First-principles data

Cu3SbSe4 [P-43m] by r2SCAN+SOC -> DOS near EF (about ±0.4 eV) 0.397 states/eV per atom
Sc3Ru4In [C2/m] by TASK -> DOS near EF (about ±0.4 eV) 0.752 states/eV per atom
NbW7 [P4/mmm] by DFT-PBEsol -> DOS near EF (about ±0.4 eV) 0.416 states/eV per atom
ordered WSe0.5Te1.5, substitutional vanadium on the W site (next to 2 Se and 4 Te) in a sheet, substitution level 1/12 by DFT-r2SCAN (remark: doubtful) -> substitution energy E_sub -0.54 eV
Sr2Ta2O7 [Cmcm], substitutional K on the Sr site (K_Sr) (12-fold site), substitution level 1/8 by rev-vdW-DF2 (remark: doubtful: it includes the strain energy of another functional's geometry) -> substitution energy E_sub 4.44 eV
BeP2 [P21/c], (100) surface, 7.9 Å film by DFT-HSE06 -> conduction band minimum below the vacuum level 3.76 eV
La2Rh2Ga [Cmce], (110) surface, 10.1 Å film by DFT-r2SCAN -> DOS near EF (about ±0.2 eV) 0.857 states/eV per atom
LaScP [I4/mmm], (100) facet, 4.2 Å thick layer by HISS+SOC -> electron work function 2.86 eV
BaPtTe [Cmcm] by PET-MAD-S 1.6+D3(BJ) (machine-learned potential) -> arithmetic mean of the Voigt and Reuss shear moduli 29.52 GPa, Hill Young's modulus EH 76.67 GPa, Hill-averaged Poisson ratio 0.299, longitudinal sound velocity vl (polycrystalline) 3.403 km s⁻¹, transverse acoustic velocity vT in polycrystalline form 1.824 km s⁻¹, Debye temperature from elastic constants 198.1 K
PtAgCu3 [I4mm], neutral Pt antisite on the Cu site (Pt_Cu) (next to 9 Cu and 4 Pt), 25-atom supercell by DFT-r2SCAN -> average outward breathing displacement of the defect's nearest neighbours 0.035 angstrom, maximum host-atom displacement 0.111 angstrom
CsRbOsO4 [I-4] by DFT-HSE06 -> mean atomic volume 27.8 Å3/atom
Sb2SnTeSe4 [P1] by MS-B86bl -> electron effective mass m* 0.84 m_e
ordered Ga0.2Al0.8P0.4As0.6 [Cm], substitutional In on the Al site (In_Al) (site 3 of 4), substitution level 1/12 by OFR2 (remark: doubtful: it includes the strain energy of another functional's geometry) -> substitution energy E_sub 0.60 eV
WPt3Cu2 [P4/mmm] by PET-OMAD-S (machine-learned potential) -> mean atomic volume 13.9 Å3/atom
Au3Cu, (0001)-cut slab, ~12 Å thick ({0001} of the parent hexagonal lattice), outermost Au replaced by Ag by DFT-HSE06 (remark: doubtful) -> DOS near EF (about ±0.2 eV) 0.421 states/eV per atom
AgSbS2 [P4mm], (100) facet, 8.2 Å thick layer by rMS-RPBEl -> conduction band minimum below the vacuum level 4.43 eV
Ti2Co3Ga [P-3m1], (10-10) facet, 10.6 Å thick layer by MS-PBEl -> magnetic moment 0.39 μB per atom
PbMn2Br6 [C2/m] by rVV10 (remark: doubtful) -> harmonic mean of the directional hole effective masses 1.352 m_e
HfVGe [P4/nmm], (100) facet, 7.3 Å thick layer by DFT-r2SCAN -> surface energy 2.58 J m-2
HfGe2 [C2/c], substitutional Ta on the Hf site (Ta_Hf), substitution level 1/10 by optPBE-vdW -> DOS near EF (about ±0.4 eV) 0.334 states/eV per atom
Sc2PAs [R-3m], neutral Li interstitial, 28-atom cell, from the pure elements by DFT-HSE06 (remark: doubtful: it includes the strain energy of another functional's geometry) -> E_f 0.62 eV
Hf4ZnN2S [P-6m2], neutral N self-interstitial (N_i), 32 atoms per supercell, pure elements as reference by DFT-HSE06 (remark: doubtful: it includes the strain energy of another functional's geometry) -> E_f -0.64 eV
Mg2Hf2Ti [I4/mmm], (110) facet, 6.4 Å thick layer by DFT-r2SCAN -> surface energy 1.57 J m-2
CaRuO3 [R-3c], (11-20) surface, 8.2 Å film by HSE12 -> maximum site-projected spin moment 1.287 Bohr magnetons
BaFe4Sb12 [Im-3], substitutional Os on the Fe site (Os_Fe), substitution level 1/8 by HSEsol -> DOS near EF (about ±0.4 eV) 0.225 states/eV per atom, electron spin polarization in an energy window around EF -38.00 %, total magnetic moment per cell 4.165 Bohr magnetons, maximum site-projected spin moment 1.544 Bohr magnetons
ordered AlAs0.8Sb0.2 [Cm], neutral As vacancy defect (Vac_As) (site 4 of 4), 50 atoms per supercell, pure elements as reference by DFT-PBEsol -> E_f 3.80 eV
CoPtNi2Si5 [P3m1] by OFR2 -> DOS near EF (about ±0.4 eV) 0.380 states/eV per atom
tetragonal Mo5Si3 [I4/mcm] by DFT (LDA) -> DOS near EF (about ±0.4 eV) 0.663 states/eV per atom
Y2Ir5P2 [P4/mmm] by DFT-HSE06 -> DOS near EF (about ±0.4 eV) 0.247 states/eV per atom
TiCo6Al5 [Cmmm] by DFT-PBEsol -> lowest q = 0 optical phonon frequency ν_opt (minus sign if imaginary) 166.4 cm^-1
BaB2PbO6 [R-3], F substituting for O, 1 in 24 by DFT-r2SCAN -> substitution energy E_sub -0.70 eV
K2Pd2CoS4 [Fmmm], (110) facet, 10.5 Å thick layer by DFT-PBEsol -> theoretical band gap 0.00 eV